Computed values

We ran DFT (r2SCAN) on ordered Na1.5Li1.5InF6 in No. 230 and found that its vibrational free energy (50 K) is 51 meV/atom, its vibrational free energy (100 K) is 48 meV/atom, its vibrational free energy (200 K) is 36 meV/atom, its vibrational free energy (298 K) is 14 meV/atom, its vibrational free energy (600 K) is -91 meV/atom and its vibrational free energy (1000 K) is -287 meV/atom.
When Ba2SiTe2Se2 in No. 11 is calculated with r²SCAN+rVV10, the vibrational free energy (50 K) is 24 meV/atom, the vibrational free energy (100 K) is 16 meV/atom, the vibrational free energy (200 K) is -12 meV/atom, the vibrational free energy (298 K) is -52 meV/atom, the vibrational free energy (600 K) is -216 meV/atom and the vibrational free energy (1000 K) is -493 meV/atom.
When ordered CdTe0.25Se0.75 in No. 160 is calculated with r²SCAN+rVV10, the vibrational free energy (50 K) is 20 meV/atom, the vibrational free energy (100 K) is 12 meV/atom, the vibrational free energy (200 K) is -18 meV/atom, the vibrational free energy (298 K) is -59 meV/atom, the vibrational free energy (600 K) is -229 meV/atom and the vibrational free energy (1000 K) is -514 meV/atom.
We ran r²SCAN+rVV10 on Tl2TeI2Cl4 in No. 87 and found that its vibrational free energy (50 K) is 15 meV/atom, its vibrational free energy (100 K) is 5 meV/atom, its vibrational free energy (200 K) is -31 meV/atom, its vibrational free energy (298 K) is -78 meV/atom, its vibrational free energy (600 K) is -267 meV/atom and its vibrational free energy (1000 K) is -577 meV/atom.
We ran DFT (r2SCAN) on BaCoOS in Cmcm and found that its vibrational free energy (50 K) is 38 meV/atom, its vibrational free energy (100 K) is 35 meV/atom, its vibrational free energy (200 K) is 18 meV/atom, its vibrational free energy (298 K) is -9 meV/atom, its vibrational free energy (600 K) is -133 meV/atom and its vibrational free energy (1000 K) is -356 meV/atom.
We ran DFT (r2SCAN) on CuAuS4 in No. 13 and found that its vibrational free energy (50 K) is 40 meV/atom, its vibrational free energy (100 K) is 36 meV/atom, its vibrational free energy (200 K) is 20 meV/atom, its vibrational free energy (298 K) is -7 meV/atom, its vibrational free energy (600 K) is -129 meV/atom and its vibrational free energy (1000 K) is -349 meV/atom.
When CrNbN in P4/nmm is calculated with DFT (r2SCAN), the vibrational free energy (50 K) is 62 meV/atom, the vibrational free energy (100 K) is 61 meV/atom, the vibrational free energy (200 K) is 53 meV/atom, the vibrational free energy (298 K) is 37 meV/atom, the vibrational free energy (600 K) is -49 meV/atom and the vibrational free energy (1000 K) is -220 meV/atom.
When BaCuS3 in No. 4 is calculated with r²SCAN+rVV10, the vibrational free energy (50 K) is 33 meV/atom, the vibrational free energy (100 K) is 28 meV/atom, the vibrational free energy (200 K) is 8 meV/atom, the vibrational free energy (298 K) is -23 meV/atom, the vibrational free energy (600 K) is -160 meV/atom and the vibrational free energy (1000 K) is -400 meV/atom.
When gillespite-type CaCrSi4O10 is calculated with r²SCAN+U, the vibrational free energy (50 K) is 93 meV/atom, the vibrational free energy (100 K) is 92 meV/atom, the vibrational free energy (200 K) is 84 meV/atom, the vibrational free energy (298 K) is 70 meV/atom, the vibrational free energy (600 K) is -2 meV/atom and the vibrational free energy (1000 K) is -150 meV/atom.
When CuVO4 in No. 74 is calculated with r²SCAN+rVV10, the vibrational free energy (50 K) is 76 meV/atom, the vibrational free energy (100 K) is 75 meV/atom, the vibrational free energy (200 K) is 67 meV/atom, the vibrational free energy (298 K) is 52 meV/atom, the vibrational free energy (600 K) is -26 meV/atom and the vibrational free energy (1000 K) is -184 meV/atom.
We ran DFT (r2SCAN) on zircon-type terbium orthoarsenate and found that its vibrational free energy (50 K) is 72 meV/atom, its vibrational free energy (100 K) is 71 meV/atom, its vibrational free energy (200 K) is 61 meV/atom, its vibrational free energy (298 K) is 44 meV/atom, its vibrational free energy (600 K) is -42 meV/atom and its vibrational free energy (1000 K) is -211 meV/atom.
We ran r²SCAN+U on Zn3CoO4 in No. 31 and found that its vibrational free energy (50 K) is 59 meV/atom, its vibrational free energy (100 K) is 57 meV/atom, its vibrational free energy (200 K) is 46 meV/atom, its vibrational free energy (298 K) is 27 meV/atom, its vibrational free energy (600 K) is -68 meV/atom and its vibrational free energy (1000 K) is -250 meV/atom.